DFT results

formula	space group	system	functional	remark	result
Co2Pt2Cu3	#12	+1.5% (001) biaxial strain	HSE06	-	calculated energy gap 0.0 eV
BaTa2S6	#12	-1% (100) biaxial strain	HSE06	-	V/N 27 Å3/atom
W3Al	#123	-	r2SCAN	doubtful	mean Fermi speed 4.100 10⁵ m/s
Ga2AlP3	#8	-	r2SCAN	-	unit-cell edge length a 14.32 angstrom; b-axis lattice constant 3.849 angstrom; c-axis length 9.199 angstrom; D_calc 3.531 g/cm^3; mean nearest-neighbour (NN) spacing 2.360 angstrom; lattice parameter β (conventional cell) 105.9 degrees
Ba2OsCoO6	#225	-	LDA	not the ground state	density of states N(E) averaged over approximately EF ± 0.2 eV 0.828 states/eV per atom; spin polarization near the Fermi level 19.98 %; maximum local spin moment 2.507 μB
V2S5	#11	-	r²SCAN+D3(BJ)	-	average first-shell bond length around the S site 2.239 angstrom
CsRb2Ag3As2	#166	-3% (0001) biaxial strain	TASK	-	harmonic mean of the directional hole effective masses 0.717 m0
C2H12Ga2N2	#14	at p = 4 GPa	r²SCAN+D3(BJ)	-	unit-cell edge length a 4.757 angstrom; b-axis lattice constant 6.774 angstrom; c-axis length 9.412 angstrom; D_calc 2.446 g/cm^3; mean nearest-neighbour (NN) spacing 1.223 angstrom; minimum first-shell coordination distance d_min of Ga 1.553 angstrom
RuAg2O2F4	#12	-	HSE06	-	calculated smallest direct gap 2.034 eV; median of the optical transition energies 3.305 eV
KNaUCl6	#8	-	N12-SX	-	maximum local spin moment 1.985 μB
Pt5Sn2	P4/mmm	-	HISS	-	calculated energy gap 0.0 eV
Zr2Mo2CrC5	R3m	-	r2SCAN	-	unit-cell edge length a 3.167 angstrom; c-axis length 38.10 angstrom; D_calc 7.321 g/cm^3; mean nearest-neighbour (NN) spacing 2.200 angstrom; minimum first-shell coordination distance d_min of C 2.138 angstrom; distance from C to its farthest first-shell neighbor 2.314 angstrom